DFT results

La2AgZn4Ge3 (P-4m2)
functional: GGA-PBEsol
electronic density of states near the Fermi level (within about 0.4 eV): 0.302 states/eV per atom

tetragonal Y2RhPd (P4/mmm), neutral palladium vacancy, 32-atom cell
functional: HSE
electronic density of states near the Fermi level (within about 0.4 eV): 0.483 states/eV per atom

Ni8In2P (P4/mmm), O substituting for P, 1 in 4
functional: r²SCAN
electronic density of states near the Fermi level (within about 0.4 eV): 0.843 states/eV per atom

trigonal Pt2In3 (P-3m1), lithium incorporated on the indium sublattice (11-fold site), 1 in 18
functional: GGA-PBEsol
electronic density of states near the Fermi level (within about 0.4 eV): 0.257 states/eV per atom

quaternary Heusler CrFeCoGa (F-43m), Mo substituting for Cr, 1 in 8
functional: MS-PBEl
remark: doubtful
electronic density of states near the Fermi level (within about 0.4 eV): 0.411 states/eV per atom
degree of spin polarisation around E_F: 67.83 %
total spin magnetic moment of the cell: 16.01 μ_B
largest atomic spin magnetic moment: 2.539 μ_B

orthorhombic Pt5AgZn6 (Cmmm), neutral platinum vacancy (site 3 of 3), 36-atom cell
functional: r2SCAN+SOC
electronic density of states near the Fermi level (within about 0.4 eV): 0.224 states/eV per atom

SmTlSe2 (R-3m)
functional: r²SCAN
electronic density of states near the Fermi level (within about 0.4 eV): 0.892 states/eV per atom
degree of spin polarisation around E_F: 75.03 %
largest atomic spin magnetic moment: 5.322 μ_B

hexagonal Mg2Mo3O8 (P6_3mc), silicon incorporated on the magnesium sublattice (4-fold site), 1 in 4
functional: GGA-PBEsol
remark: doubtful: this method may have relaxed the cell to another structure than the given one
electronic density of states near the Fermi level (within about 0.4 eV): 0.179 states/eV per atom

cubic CaIrP (P2_13)
functional: AM05
electronic density of states near the Fermi level (within about 0.4 eV): 0.250 states/eV per atom

monoclinic Ag5Al6 (C2/m)
functional: r²SCAN
electronic density of states near the Fermi level (within about 0.4 eV): 0.286 states/eV per atom

Ca3WN3 (P63/m), O substituting for N, 1 in 12
functional: GGA-PBEsol
electronic density of states near the Fermi level (within about 0.4 eV): 0.542 states/eV per atom

orthorhombic SrCuO2 (Cmcm), silver incorporated on the strontium sublattice, 1 in 8
functional: optB88-vdW
electronic density of states near the Fermi level (within about 0.4 eV): 0.166 states/eV per atom

rhombohedral Pd4In3 (R-3), zinc incorporated on the indium sublattice, 1 in 12
functional: BEEF-vdW
electronic density of states near the Fermi level (within about 0.4 eV): 0.383 states/eV per atom

hexagonal Ti3C2Si (P6_3/mmc)
functional: vdW-DF3-opt2
electronic density of states near the Fermi level (within about 0.4 eV): 0.309 states/eV per atom

C15 NbCo2 (Fd-3m)
functional: GGA-PBEsol
electronic density of states near the Fermi level (within about 0.4 eV): 1.516 states/eV per atom

monoclinic Ti3AgAl4 (P2/m)
functional: BEEF-vdW
electronic density of states near the Fermi level (within about 0.4 eV): 0.738 states/eV per atom